{"formula": "Ba3Fe2O5Te", "sg": "P4/mmm", "case": "(001) surface, ending in half a plane of Te over Ba", "xc": "r2SCAN", "magnetic moment within the atomic spheres of the uppermost Fe atoms [μ_B]": 3.59}